DFT results

We ran r²SCAN on Th₂NiSi₄Te₂ [I4/mmm, No. 139] and found that its volume per atom is 22.2 Å³/atom.
We ran r²SCAN on RbTa₂O₅F [I-4m2, No. 119] and found that its magnetic moment is 0.00 μB per atom.
When the (013) surface plane of K₂CuNbSe₄ [Fddd, No. 70] is calculated with r2SCAN+rVV10, the surface energy is 0.28 J m-2.
We ran r²SCAN on KNaAg2Zn2Si2O8 [P1] and found that its G is 30 GPa and its E-modulus is 82 GPa.
When the (0001) surface of Ta3Ga2C2 [R-3m] is calculated with r²SCAN, the electron work function is 4.40 eV.
We ran r2SCAN+rVV10 on Cs₂GaTaSe₄S [C2, No. 5] (elements: metals) and found that its formation energy E_f of the most favorable swap defect between two different elements is 1.63 eV.
When Zn3O2(CO3) [P-62m] (no spin) is calculated with r2SCAN+rVV10, the density ρ is 4.41 g/cm^3 and the E_coh is 4.44 eV per atom.
We ran r²SCAN on Sr₃La₄Ge₁₃ [Cmcm, No. 63] and found that its volume per atom is 25.0 Å³/atom.